Formula; Symmetry; Functional; Result
La2NiAu3Ge4; P-4m2; DFT (r2SCAN); "unscreened Drude plasma frequency ħω_p 4.26 eV; lowest principal unscreened plasma frequency 3.46 eV; energy of the lowest plasmon mode 13.29 eV; plasmonic figure of merit −ε′/ε″ at 633 nm 0.06; fraction of incident sunlight absorbed by an opaque specimen 42 %; fraction of daylight transmitted by a 10-nm-thick film 27 %"
In2Al; C2/c; DFT (r2SCAN); "unscreened Drude plasma frequency ħω_p 8.94 eV; lowest principal unscreened plasma frequency 8.78 eV; energy of the lowest plasmon mode 11.88 eV; plasmonic figure of merit −ε′/ε″ at 633 nm 2.2; fraction of incident sunlight absorbed by an opaque specimen 11 %; fraction of daylight transmitted by a 10-nm-thick film 12 %"
Sm9Ga4; I4/m; DFT (r2SCAN); "unscreened Drude plasma frequency ħω_p 1.87 eV; lowest principal unscreened plasma frequency 1.51 eV; energy of the lowest plasmon mode 13.00 eV; plasmonic figure of merit −ε′/ε″ at 633 nm 0.03; fraction of incident sunlight absorbed by an opaque specimen 44 %; fraction of daylight transmitted by a 10-nm-thick film 23 %"
Sc2Co3Ru; P63/mmc; DFT (r2SCAN); "unscreened Drude plasma frequency ħω_p 3.22 eV; lowest principal unscreened plasma frequency 2.98 eV; energy of the lowest plasmon mode 9.73 eV; plasmonic figure of merit −ε′/ε″ at 633 nm 0.12; fraction of incident sunlight absorbed by an opaque specimen 38 %; fraction of daylight transmitted by a 10-nm-thick film 19 %"
Sr2Cu3AuAl4; P-4m2; DFT (r2SCAN); "unscreened Drude plasma frequency ħω_p 5.25 eV; lowest principal unscreened plasma frequency 4.04 eV; energy of the lowest plasmon mode 12.52 eV; plasmonic figure of merit −ε′/ε″ at 633 nm 1.0; fraction of incident sunlight absorbed by an opaque specimen 28 %; fraction of daylight transmitted by a 10-nm-thick film 35 %"
Sr2AgZn2; C2/m; DFT (r2SCAN); "unscreened Drude plasma frequency ħω_p 3.39 eV; lowest principal unscreened plasma frequency 2.54 eV; energy of the lowest plasmon mode 4.53 eV; width of the transparency window above the plasmon 0.00 eV; plasmonic figure of merit −ε′/ε″ at 633 nm 1.2; fraction of incident sunlight absorbed by an opaque specimen 28 %"
Y2Pt4P3; I-4m2; DFT (r2SCAN); "unscreened Drude plasma frequency ħω_p 2.92 eV; lowest principal unscreened plasma frequency 1.15 eV; energy of the lowest plasmon mode 18.57 eV; fraction of incident sunlight absorbed by an opaque specimen 52 %; fraction of daylight transmitted by a 10-nm-thick film 31 %; width of the hyperbolic frequency range 0.10 eV"
Ag2Au3Sn2; C2/m; DFT (r2SCAN); "unscreened Drude plasma frequency ħω_p 6.13 eV; lowest principal unscreened plasma frequency 5.62 eV; energy of the lowest plasmon mode 9.29 eV; plasmonic figure of merit −ε′/ε″ at 633 nm 0.68; fraction of incident sunlight absorbed by an opaque specimen 26 %; fraction of daylight transmitted by a 10-nm-thick film 20 %"
TiCuAl2; P4/mmm; DFT (r2SCAN); "unscreened Drude plasma frequency ħω_p 4.69 eV; lowest principal unscreened plasma frequency 4.40 eV; energy of the lowest plasmon mode 16.96 eV; fraction of incident sunlight absorbed by an opaque specimen 47 %; fraction of daylight transmitted by a 10-nm-thick film 27 %; width of the hyperbolic frequency range 0.00 eV"
CaAu4Zn2Al; R-3m; DFT (r2SCAN); "unscreened Drude plasma frequency ħω_p 6.63 eV; lowest principal unscreened plasma frequency 5.20 eV; energy of the lowest plasmon mode 11.58 eV; plasmonic figure of merit −ε′/ε″ at 633 nm 0.79; fraction of incident sunlight absorbed by an opaque specimen 25 %; fraction of daylight transmitted by a 10-nm-thick film 24 %"
Ca2RhZn3; R-3m; DFT (r2SCAN); "unscreened Drude plasma frequency ħω_p 4.56 eV; lowest principal unscreened plasma frequency 3.72 eV; energy of the lowest plasmon mode 11.68 eV; plasmonic figure of merit −ε′/ε″ at 633 nm 0.66; fraction of incident sunlight absorbed by an opaque specimen 33 %; fraction of daylight transmitted by a 10-nm-thick film 32 %"
YSc2Cu2; Cmcm; DFT (r2SCAN); "unscreened Drude plasma frequency ħω_p 3.59 eV; lowest principal unscreened plasma frequency 2.62 eV; energy of the lowest plasmon mode 12.66 eV; plasmonic figure of merit −ε′/ε″ at 633 nm 0.24; fraction of incident sunlight absorbed by an opaque specimen 42 %; fraction of daylight transmitted by a 10-nm-thick film 40 %"